Calculated properties

| formula | symmetry | case | method | remark | result | measured |
|---|---|---|---|---|---|---|
| lithium nickel beryllium boride Li3Ni6BeB2 | R-3m | - | DFT-r2SCAN | - | total magnetic moment per atom 0.0 μ_B/atom | - |
| CsVOS2 | Pbcm | - | DFT-PBE | - | total magnetic moment per atom 0.0 μ_B/atom | - |
| sodium iron oxide NaFeO2 | Fd-3m | - | r2SCAN+U | - | density ρ 4.40 g/cm3; decomposition energy ΔEd (compound minus competing phases) 28 meV atom⁻¹ | NaFeO2 (phase not stated): density 4.05 g/cm³ |
| PtBrCl | P-1 | compare: mixture | DFT-PBEsol | - | GGA-PBEsol atomic volume 25.52 Å³/atom; PBEsol formation energy -0.297 eV per atom | - |
| strontium zinc germanide SrZnGe | P63/mmc | - | DFT-r2SCAN | - | density ρ 5.11 g/cm3; decomposition energy ΔEd (compound minus competing phases) -97 meV atom⁻¹; crystal binding energy relative to isolated atoms 3.01 eV per atom; DOS at the Fermi level 0.14 per eV per atom | - |
| Ga3AsS3 | Cm | - | the RPA on the volume (on PBEsol's orbitals) | - | RPA equilibrium volume 22.16 Å³/atom | - |
| ScCu4In intermetallic | F-43m | - | DFT-PBE | - | total magnetic moment per atom 0.0 μ_B/atom | - |
| magnesium nickel germanide MgNi6Ge6 | P6/mmm | - | DFT-r2SCAN | - | total magnetic moment per atom 0.0 μ_B/atom | - |
| lithium iron fluoride Li2FeF4 | Pbam | - | r2SCAN+U | - | density ρ 3.23 g/cm3; decomposition energy ΔEd (compound minus competing phases) 31 meV atom⁻¹ | - |
| rubidium platinum carbide Rb2PtC4 | P-3m1 | - | r2SCAN+rVV10 | - | bulk modulus B0 39 GPa | - |
| zirconium tantalum molybdenum carbide Zr6Ta3Mo2C9 | R-3m | no spin | DFT-r2SCAN | - | E_f -0.8 eV per atom | - |
| Bi2HgO2Se2 | P-4m2 | - | HSE06+D3 | - | calculated Eg 0.7 eV | - |
| L12 VIr3 (111) | - | - | DFT-r2SCAN | - | specific surface energy 2.8 J/m^2 | - |
| MgCN2 | I-42d | - | DFT-PBE | - | density ρ 1.85 g/cm3; decomposition energy ΔEd (compound minus competing phases) 55 meV atom⁻¹; crystal binding energy relative to isolated atoms 5.52 eV per atom | - |
| copper chromium oxide Cu2CrO5 | I41/a | - | DFT-r2SCAN | - | volume 11 Å³/atom | - |
| titanium chromium carbide Ti2CrC3 | P-3m1 | - | DFT-r2SCAN | - | total magnetic moment per atom 0.0 μ_B/atom | - |
| sodium dysprosium sulfide NaDyS2 | R-3m | - | DFT-HSE06 | 4f levels left out | calculated minimum vertical gap between the valence and conduction bands 4.01 eV | - |
| Li4CoCl6F | F-43m | - | DFT-r2SCAN | - | E_f -1.8 eV per atom | - |
| technetium oxide TcO3 | Pm-3m | - | DFT-r2SCAN | - | volume 13 Å³/atom | - |
| MnRuBr6 | R3 | - | r2SCAN+U+rVV10 | - | calculated Eg 0.0 eV | - |
| AlOCl | Pmmn | - | DFT-r2SCAN | - | density ρ 2.84 g/cm3; decomposition energy ΔEd (compound minus competing phases) -1 meV atom⁻¹; crystal binding energy relative to isolated atoms 5.20 eV per atom | density 2.6 g/cm³ (powder, X-ray density, X-ray diffraction) |
| Gd(NO3)(OH)2 | P21 | - | r2SCAN+rVV10 | - | total magnetic moment per atom 0.0 μ_B/atom | - |
| KSbP2S6 | P21 | - | DFT-r2SCAN | - | energy released on O2 uptake 5.80 eV per molecule; first-step O2 uptake by mass 3.9 % | - |
| zirconium tantalum tungsten carbide Zr2Ta2WC5 | P63/mmc | - | DFT-r2SCAN | - | total magnetic moment per atom 0.0 μ_B/atom | - |
| C15 PuPt2 | - | - | DFT-PBE | - | E_f -0.8 eV per atom | formation enthalpy -190 kJ/mol (298 K, Knudsen effusion mass spectrometry) |
| HfHg intermetallic | Pm-3m | - | DFT-r2SCAN | - | G 41 GPa; Young's modulus 112 GPa | - |
| zavaritskite (BiOF) | P4/nmm | - | DFT-r2SCAN | - | E_f -1.9 eV per atom | - |
| Cs3GdI6 | R-3m | - | DFT-PBE | - | volume 74 Å³/atom | - |
| potassium copper iron oxide KCuFe2O4 | C2 | - | DFT-r2SCAN | - | total magnetic moment per atom 0.0 μ_B/atom | - |
| AgReO4 | I41/a | - | r2SCANh | - | E_f -1.4 eV per atom | formation enthalpy -176 kcal/mol (298 K) |
| titanium chloride Ti2Cl | P-3m1 | - | rev-vdW-DF2 | - | volume 18 Å³/atom | - |
| Cs3NiSiO5 | P1 | - | r2SCAN+U | - | highest magnetic moment on any atom 0.79 μ_B; saturation magnetic polarisation Js 0.00 T; energy change from FM to the most stable non-FM ordering -6.8 meV per magnetic atom | - |